cubic silver arsenate (P-43n), cell parameters taken from Ag3PO4 by PBE (remark: doubtful) -> mean distance from the As site to its 4 nearest neighbours 1.718 Å
galena (lead sulfide) by PBE -> computed smallest direct gap 0.497 eV [observed: smallest direct gap = 0.41 eV (rocksalt, 300 K, direct)]
trigonal C6Ta4WZr (P3m1) by PBE -> formation energy -0.57 eV/atom
alpha-quartz-type beryllium fluoride, (0001)-plane biaxial strain: +1.5% by PBEsol -> strain normal to the (0001) plane -0.233 %
hexagonal dinickel germanide (P63/mmc) by LDA -> volume 11.0 Å³/atom
hexagonal Cu4Ge2Zr3 (P-62m) by PBE -> density of states within about 0.2 eV of the Fermi level 0.365 states/eV per atom
trigonal tellurium (P3221) by LDA -> bulk modulus 45 GPa [observed: bulk modulus = 23 GPa (298 K)]
ScB5N6 (P-6m2) by PBE+D3(BJ) -> density 2.486 g/cm³, mean distance to the nearest neighbour 1.584 Å, lattice constant a 2.743 Å, lattice constant c 18.76 Å, mean distance from the Sc site to its 3 nearest neighbours 1.584 Å